* zinc-blende GaP (F-43m), Tc on Ga's site, charge -1, spin 1/2, about C3v symmetry, nucleus: Tc with 4 P at 2.29 to 2.33 Å, part of the defect and with the most spin: PBEsol on HSE06 geometries (remark: transition-metal guests' couplings missed their lab check; the orbital term is left out, and may be large) ⁹⁹Tc Fermi contact coupling -42.5 MHz, ⁹⁹Tc dipolar hyperfine constant b (A∥ = a + 2b) 91.4 MHz
* GaN, layered hexagonal, buckling suppressed by constraint, Lu dopant on 33.3% of cation sites, epitaxial constraint: wurtzite-phase (0001), biaxial strain +2%, single quasirandom configuration, Ga<sub>32</sub>Lu<sub>16</sub>N<sub>48</sub>: r2SCAN (remark: not checked against measurements) relative energy with respect to the wurtzite film 256.0 meV per formula unit
* HfF<sub>4</sub>···CH<sub>3</sub>CH(CH<sub>3</sub>)OH reactant complex on the gas-phase protonolysis pathway to Hf(CH<sub>3</sub>CH(CH<sub>3</sub>)O)F<sub>3</sub> + HF, singlet state: ωB97X-D3(BJ) relative entropy at 298 K and 1 bar (vs. separated reactants) -156.6 J/(mol K), net Hirshfeld charge on the first reactant moiety -0.27 e
* rutile tin(IV) oxide (P4<sub>2</sub>/mnm), pair made of Nb incorporated on the Sn sublattice and Zn incorporated on the Sn sublattice, charge +1, spin 1, about C1 symmetry, nucleus: Nb with 6 O at 1.83 to 2.10 Å, part of the defect, 4.89 Å from the atom with the most spin: DD-PBE0 on HSE06 geometries (remark: transition-metal guests' couplings missed their lab check) A<sub>iso</sub>(⁹³Nb) -0.27 MHz, anisotropic hyperfine constant b of ⁹³Nb (A∥ = a + 2b) 0.12 MHz
* CO<sub>2</sub>* → CO* + O* on a CoAl(110) slab (Al/Co-terminated) with a preadsorbed CO coverage of 6.6 nm⁻², 0.91 nm² surface supercell: rev-vdW-DF2 (remark: this method missed its lab check on clean surfaces' barriers; the layer rearranges into a higher form than its reference, and a lower one may exist) reaction barrier measured from the adsorbed reactant 0.31 eV, reverse reaction barrier with respect to separately adsorbed products 1.66 eV, transition-state energy relative to that on the clean surface, both referenced to the gas phase 0.32 eV
* diamond (carbon), Au at a substitutional site, charge -2, spin 1/2, about Cs symmetry, nucleus: C with 3 C at 1.47 to 1.50 Å and 1 Au at 1.91 Å, 3.07 Å from the atom with the most spin, mean of 2 alike: HSE06 isotropic ¹³C hyperfine coupling constant 4.06 MHz, b(¹³C) (where A∥ = a + 2b) 6.95 MHz, net unpaired spin inside the atomic Voronoi polyhedron 0.054 electrons, s-projected spin magnetization within the atom's PAW sphere 0.002 electrons, PAW-sphere p spin population of the atom 0.034 electrons
* lone hafnium atom on a free-standing one-layer 1H-NbS<sub>2</sub> membrane with one vacant S column (two S atoms missing), in its adsorbed configuration: rev-vdW-DF2 net Bader charge of Hf 1.13 e, Hirshfeld spin population of Hf, N↑ − N↓ 0.00 μB, total spin magnetic moment 0.0 μB, nearest-neighbour Hf–S distance 2.41 angstrom, nearest-neighbour Hf–Nb distance 2.78 angstrom
* a Si vacancy near the interface of SiO2 on relaxed Si0.5Ge0.5(001), 0.8 Å into the Si0.5Ge0.5 from interface 2, at a site bonded to 1 Ge + 2 O + 1 Si: HSE06 (remark: one site in one model; one charge is only metastable; includes a wider rearrangement of the stack; this method missed its lab check) energy of the +2/+1 transition level relative to the valence-band edge of Si<sub>0.5</sub>Ge<sub>0.5</sub> -0.30 eV, thermodynamic transition level (+2/+1), energy below the conduction band edge of Si<sub>0.5</sub>Ge<sub>0.5</sub> 1.23 eV, ε(+2/+1) − E<sub>VBM</sub>, a-SiO<sub>2</sub> 3.96 eV, (+2/+1) charge transition level below the CBM of amorphous SiO<sub>2</sub> 3.51 eV, energy of the +1/0 transition level relative to the valence-band edge of Si<sub>0.5</sub>Ge<sub>0.5</sub> -0.21 eV, thermodynamic transition level (+1/0), energy below the conduction band edge of Si<sub>0.5</sub>Ge<sub>0.5</sub> 1.14 eV
* wurtzite AlN (P63mc), Ge on Al's site next to interstitial H, charge -1, spin 1/2, about Cs symmetry, nucleus: Al with 4 N at 1.85 to 1.90 Å, 3.18 Å from the atom with the most spin: r²SCAN on HSE06 geometries (remark: this charge is never the stable one; the isotropic part lacks core polarization) ²⁷Al isotropic hyperfine coupling constant -6.28 MHz, axial part b of the aluminum-27 hyperfine interaction (A∥ = A<sub>iso</sub> + 2b) -0.27 MHz
* reaction of [Ba(C<sub>2</sub>HO<sub>4</sub>)(H<sub>2</sub>O)<sub>7</sub>]⁺ with H<sub>2</sub>O in water to give [Ba(C<sub>2</sub>O<sub>4</sub>)(H<sub>2</sub>O)<sub>8</sub>] and H⁺, ligand, in any protonation state: oxalate: r²SCAN-D4/SMD//B3LYP-D4 with 12 explicit outer waters (remark: the same calculation in ωB97M-V/SMD missed its lab check; the method's mean absolute error on like measurements is 2.6 log units) pK_a at 25 °C 2.2
* thermal ALD of W on W(110) from WOF4, then (CH3)3CNH2, doses: 10 Pa for 2 s then 100 Pa for 10 s, with 5 s purges: a mean-field microkinetic model on RPBE//rev-vdW-DF2 (worse than guessing on published processes) (remark: this model missed its lab check; saturation is unsure, as dense layers rebuild the surface; no growth of W; that may be false, as this functional puts deposition too far uphill) net areal density of W atoms added per cycle at 100 °C 0.00 atoms/nm², net areal density of W atoms added per cycle at 200 °C 0.00 atoms/nm², net areal density of W atoms added per cycle at 300 °C 0.00 atoms/nm²
* non-crystalline In-Zn oxide of metal composition In:Zn = 1:5, O atom (bonded to 1 In and 3 Zn; 3.15 Å from the defect) at an O vacancy holding one H (charge +1; as H on metal; the missing O was bonded to 4 Zn; nearest metals Zn at 1.9 Å, Zn at 2.0 Å, Zn at 2.0 Å, Zn at 2.6 Å and In at 3.0 Å): LAK on r²SCAN geometries (remark: such values missed their lab check; a learned potential made the glass) oxygen-17 quadrupolar coupling C_Q 2.17 MHz
* ordered Hf<sub>0.5</sub>Zr<sub>0.5</sub>O<sub>2</sub> (Pc), C incorporated on the O sublattice, on the O sublattice with 2 Hf and 2 Zr neighbours, average bond length 2.19 Å, total magnetization 1 μB for q = -1 and 0 μB for q = -2: HSE06 (remark: one charge is never the lowest (negative U); such values missed their lab check) relaxation energy in charge state -1, from the equilibrium geometry of charge state -2 1.01 eV, Huang-Rhys parameter for charge state -1, from the relaxed geometry of charge state -2 28, effective vibrational energy ħΩ of the charge -1 state along the -1/-2 configuration coordinate 30 meV, relaxation energy in charge state -2, from the equilibrium geometry of charge state -1 1.05 eV, Huang-Rhys parameter for charge state -2, from the relaxed geometry of charge state -1 28, effective vibrational energy ħΩ of the charge -2 state along the -1/-2 configuration coordinate 31 meV
* clean monoclinic HfO<sub>2</sub>(-111) surface, Si atom (bonded to 3 H and Si, and to O of the surface) of intact adsorbed Si2H6, 0.76 nm⁻² coverage: HSE06 ΔSCF on r²SCAN+rVV10 geometries (remark: its lab check passed, but had no case like this; at best metastable, as a reacted form is lower) E<sub>B</sub>(Si 2p3/2) (adsorbate-free surface E<sub>vac</sub> = 0, calibrated to one experimental line) 105.91 eV
* Mo(C<sub>6</sub>H<sub>6</sub>)<sub>2</sub> on the (110) surface of molybdenum precovered with 9.1 CO species per nm², 1.75 nm² surface supercell: r²SCAN+rVV10//rev-vdW-DF2 (remark: the same calculation in rev-vdW-DF2 missed its lab check on clean surfaces; the program warned about an electronic state) adsorption energy, with more negative values meaning stronger binding -2.61 eV, change in adsorption energy relative to the clean surface (positive = weaker binding) -0.36 eV
* orthorhombic Hf0.5Zr0.5O2(100) on amorphous SiO2, Hf atom (bonded to 6 O at 2.03 to 2.22 Å; 2.1 Å from the defect's centre; 6.4 Å into the orthorhombic Hf0.5Zr0.5O2 from the interface) at an O vacancy (charge 0; 5.9 Å into the orthorhombic Hf0.5Zr0.5O2 from the interface) in a stack: r²SCAN ΔSCF on HSE06 geometries (remark: atoms' shifts narrowly missed their lab check; one small model of the interface; the alloy is an ordered stand-in; the frozen core made Hf's shifts 21% too large in test molecules) Hf 4f binding energy shift with respect to the same atom without the defect -0.65 eV
* non-crystalline In-Zn oxide of metal composition In:Zn = 2:1, O atom (bonded to 2 In and 1 Zn; 3.88 Å from the defect) at interstitial H (charge -1; as a hydroxyl; nearest metals In at 2.4 Å, In at 2.6 Å, Zn at 2.7 Å, Zn at 2.7 Å and In at 2.8 Å): HSE06 on r²SCAN geometries (remark: such values missed their lab check; a learned potential made the glass; it may ionize in a larger cell; metals trap two of the electrons, and in HSE06 such forms are almost never as stable as charge +1; the sign means little, as η is near 1) oxygen-17 quadrupolar coupling C_Q -4.33 MHz
* clean Re(0001), ordered monolayer of the carboxylic acid C19H38O2 (R-COOH → RCOO* + ½ H2, R = octadecyl), 4.36 molecules per square nanometre, with 2 in the computational cell: rev-vdW-DF2 (remark: this kind of calculation missed its lab check) monolayer thickness (top atom of the uncoated surface to top atom of the molecules, excluding H) 20.6 angstrom
* AlMe2(OiPr) adsorbed on fluorinated bixbyite In2O3(111), with 3.4 bridging F per nm², molecular adsorption, coverage 0.56 nm⁻²: HSE06-D3//r²SCAN+rVV10 (remark: not checked against measurements; counts from the monomer, though the vapour can be largely dimers; at best metastable, as a reacted form is lower in r2SCAN+rVV10) E<sub>ad</sub> (negative values indicate attraction to the surface) -2.97 eV
* the reaction IrCp(CO)2* → Ir(CO)2* + (Cp)* on Ir(100): optB88-vdW//rev-vdW-DF2 (remark: the same calculation in rev-vdW-DF2 missed its lab check; it probably has a faster way to split) transition-state energy relative to the gas-phase reactant -3.88 eV
* β-trisilicon tetranitride (P6<sub>3</sub>/m), pair made of O at an interstitial site and O at an interstitial site, total spin moment of 1 μB in the -1 charge state and 0 μB in the -2 charge state: r2SCAN (remark: such values missed their lab check) effective vibrational energy ħΩ of the charge -1 state along the -1/-2 configuration coordinate 37 meV, relaxation energy in charge state -2, from the equilibrium geometry of charge state -1 1.42 eV, Huang-Rhys parameter for charge state -2, from the relaxed geometry of charge state -1 32, effective vibrational energy ħΩ of the charge -2 state along the -1/-2 configuration coordinate 40 meV, emission FWHM at 0 K for electron capture in charge state -1 0.57 eV
* triclinic ordered GeSe<sub>0.75</sub>S<sub>0.25</sub> (P-1), Si at an interstitial site, ordered compound, μ<sub>i</sub> set to the pure elements: rev-vdW-DF2 with HSE06 band edges (remark: a lower state may be missing; not checked against measurements) defect formation energy at mid-gap 1.76 eV, most stable charge state with the Fermi level at midgap -2 e
* surface dissociation step HfH(NH<sub>2</sub>)* + * → Hf(NH<sub>2</sub>)* + H* on Hf/N-terminated HfN(100): harmonic transition-state theory on optB88-vdW//rev-vdW-DF2 (remark: the same calculation in rev-vdW-DF2 missed its lab check on barriers) log10 k<sub>f</sub>(200 °C) in s⁻¹ 0.1, log10 k<sub>f</sub>(300 °C) in s⁻¹ 2.4, log10 k<sub>f</sub>(400 °C) in s⁻¹ 4.0, log10 of the reverse rate constant in s⁻¹ at 300 °C, per site at unit coverages 10.1
* elemental silicon, Cr at an interstitial site, defect charge +1, spin magnetic moment 5 μ<sub>B</sub>: r²SCAN + T-matrix (remark: not checked against measurements; leaves out scattering by the defect's spin or reorientation) frequency of the lowest phonon-scattering resonance, sharp or broad, determined from scattering phase shifts 6.8 THz
* bulk SnF4 (I4/mmm), etch reaction SnF4(s) + 2 H(Me2amd)(g) → SnF2(Me2amd)2(g) + 2 HF(g) (Me2amd = N,N'-dimethylacetamidinate): RPBE//r²SCAN+rVV10 (remark: only r2SCAN+rVV10 has a lab check's verdict) energy change of the overall reaction per etched atom 0.11 eV
* sapphire (aluminum(III) oxide), pair made of F incorporated on the O sublattice and Mg incorporated on the Al sublattice, charge -1, spin 1/2, about C1 symmetry, nucleus: O with 4 Al at 1.82 to 2.04 Å, 2.04 Å from the atom with the most spin: DD-PBE0 on HSE06 geometries (remark: this charge is never the stable one) isotropic part of the ¹⁷O hyperfine tensor -166 MHz, uniaxial hyperfine constant b of the oxygen-17 nucleus (A∥ = a + 2b) -10.2 MHz, oxygen-17 quadrupole coupling constant (QCC) 2.22 MHz, net unpaired spin inside the atomic Voronoi polyhedron 0.100 electrons
* the reaction MoO2Cl2* + SiI3* → MoO2Cl* + SiClI3* on Si-terminated hexagonal MoSi2(10-11): harmonic transition-state theory on RPBE//rev-vdW-DF2 (remark: a lower path, on which other bonds change too, may exist) log10 of the reverse rate constant in s⁻¹ at 300 °C, per site at unit coverages 0.2
* amorphous In-Ga-Zn oxide (In:Ga:Zn = 1:1:2), H atom (neighbours Zn at 1.77 Å (which has 3 O), In at 1.93 Å (4 O); nearest O at 2.65 and 2.70 Å) at an O vacancy holding one H (charge 0; as H on metal; the missing O was bonded to 2 In and 2 Zn; nearest metals In at 2.0 Å, Zn at 2.1 Å, In at 2.2 Å, Zn at 2.2 Å and Zn at 3.5 Å): HSE06 on r²SCAN geometries (remark: a learned potential made the glass; this form is never the stable one in HSE06) s-projected atomic spin population (PAW sphere) 0.025 electrons
* GaN(10-10) with 1 ML of NH<sub>2</sub> on Ga and 1 ML of H on N (1 ML = one per top-layer atom of that element), surface Ga atom (bonded to 3 N, and to O of the adsorbate; 1.9 Å below the adsorbate-free surface's top heavy atom) beside reacted O3 (split into H2NO (with NH2 from the slab, with no bond to the surface) and O2 (on Ga)), 1.01 nm⁻² coverage: PBEsol ΔSCF on r²SCAN+rVV10 geometries (remark: its lab check passed, but had no case like this; its calibration, in a metal, may not carry over; other products may be lower) E<sub>B</sub>(Ga 2p3/2) (adsorbate-free surface E<sub>vac</sub> = 0, calibrated to one experimental line) 1120.99 eV
* 2H-tungsten(IV) selenide, pair made of N incorporated on the Se sublattice and Ta incorporated on the W sublattice, 2H phase, at the experimental lattice parameters, q = 0: r2SCAN (remark: such values missed their lab check, which had only other elements) average change in tungsten 4f binding energy from its perfect-crystal value for 2 atoms 2.4 Å from the defect center (initial-state approximation) 0.02 eV, initial-state Se 3d core-level shift ΔE<sub>B</sub> with respect to the perfect crystal for the atom at 2.5 Å from the defect centre -0.39 eV, average change in selenium 3d binding energy from its perfect-crystal value for 2 atoms 2.8 Å from the defect center (initial-state approximation) -0.24 eV, average change in selenium 3d binding energy from its perfect-crystal value for 2 atoms 3.3 Å from the defect center (initial-state approximation) -0.28 eV, average change in tungsten 4f binding energy from its perfect-crystal value for 2 atoms 3.5 Å from the defect center (initial-state approximation) -0.09 eV, average change in selenium 3d binding energy from its perfect-crystal value for 2 atoms 3.5 Å from the defect center (initial-state approximation) -0.09 eV
* 4H-SiC (P63mc) with O on 6.25% of the Si sites (3.0×10²¹ cm⁻³), periodic array of neutral dopants, site beside 4 C (quasi-cubic), at the undoped r2SCAN lattice, site symmetry m, no spin-orbit coupling: HSE06 on r²SCAN geometries (remark: not checked against measurements; the structure may be peculiar to so small a cell; another form is close in energy, and other methods may prefer it) shift of the conduction band minimum on doping, referenced to the host atomic cores 0.311 eV, Bloch character retained by the conduction band edge 83 %, O-projected weight of the conduction-band edge 1.3 %
* gaseous TiCl, name: titanium monochloride: G0W0@ωB97X-D3(BJ)//ωB97X-D3(BJ) (remark: not checked against measurements) electron binding energy of occupied level 1, numbered downward from the highest with degenerate levels taken together 7.1 eV, electron binding energy of occupied level 2, numbered downward from the highest with degenerate levels taken together 8.0 eV, electron binding energy of occupied level 3, numbered downward from the highest with degenerate levels taken together 10.9 eV, electron binding energy of occupied level 4, numbered downward from the highest with degenerate levels taken together 11.1 eV, electron binding energy of occupied level 5, numbered downward from the highest with degenerate levels taken together 11.8 eV, electron binding energy of occupied level 6, numbered downward from the highest with degenerate levels taken together 23.3 eV